Calculated properties

Task: estimate the r2SCAN on r2SCAN+rVV10 geometries result for reacted dicobalt hexacarbonyl tert-butylacetylene (split into C10H9Co2O4 (on Ir), 2 × CO (on Ir) and H (on Ir)) on clean Ir(111) (coverage 0.63 per nm²) (remark: other products may be lower).
Answer: work function after adsorption 5.52 eV

Q: What does r2SCAN on r2SCAN+rVV10 geometries give for the adsorbed product of the step GaMe3 → GaMe2* + Me* on clean Pt(111) (coverage 0.94 per nm²) (remark: the program warned about the relaxation's electronic state; the product may have lower forms)?
A: The work function after adsorption is 5.17 eV.

Q: What does r2SCAN on r2SCAN+rVV10 geometries give for the adsorbed product of the step AlMe2(OiPr) → AlMe(OiPr)* + Me* on bare W(110) (coverage 0.88 per nm²) (remark: the product may have lower forms)?
A: The work function after adsorption is 3.95 eV.

Task: estimate the r2SCAN on r2SCAN+rVV10 geometries result for the adsorbed product of the step Ti(NMe2)4 → Ti(NMe2)3* + NMe2* on clean Ni(111) (coverage 1.20 per nm²) (remark: the product may have lower forms).
Answer: work function after adsorption 3.24 eV

Task: estimate the r2SCAN on r2SCAN+rVV10 geometries result for intact adsorbed BMe3 on bare TiSi<sub>2</sub> (001) substrate (C54 phase) (coverage 0.64 per nm²) (remark: the thin slab distorts; the surface is metastable, as it has a lower form; a bond of the surface opens).
Answer: work function after adsorption 3.66 eV

Q: What does r2SCAN on r2SCAN+rVV10 geometries give for the adsorbed product of the step TiCl3* → TiCl2* + Cl* (earlier: TiCl4 dissociates at its bond to Cl) on clean Rh(111) (coverage 1.01 per nm²) (remark: the product may have lower forms)?
A: The work function after adsorption is 4.95 eV.

Task: estimate the r2SCAN on r2SCAN+rVV10 geometries result for reacted SiMe3Cl (split into C3H9Si (on Ta) and Cl (on Ta)) on clean Ta(110) (coverage 0.81 per nm²) (remark: other products may be lower).
Answer: work function after adsorption 4.03 eV

Task: estimate the r2SCAN on r2SCAN+rVV10 geometries result for reacted SiH2I2 (split into SiH2 (on Cu) and 2 × I (on Cu)) on clean Cu(100) (coverage 0.99 per nm²) (remark: other products may be lower).
Answer: work function after adsorption 4.52 eV

Task: estimate the r2SCAN on r2SCAN+rVV10 geometries result for intact adsorbed RuCp2 on clean (010) face of orthorhombic NiSi (Pnma, shortest axis b) (coverage 0.89 per nm²) (remark: the thin slab distorts; the surface is metastable, as it has a lower form; partly dissociated, with a bond stretched by over 18%).
Answer: work function after adsorption 3.70 eV

Task: estimate the r2SCAN on r2SCAN+rVV10 geometries result for intact adsorbed CpH on clean Mo(110) (coverage 0.89 per nm²).
Answer: work function after adsorption 3.94 eV

Task: estimate the r2SCAN on r2SCAN+rVV10 geometries result for the adsorbed product of the step N-H* + GaMe3 → N-GaMe2* + CH4 on TiN(111), with a full layer of NH in the places of the next N (coverage 1.08 per nm²) (remark: an idealized termination; the product may have lower forms).
Answer: work function after adsorption 3.20 eV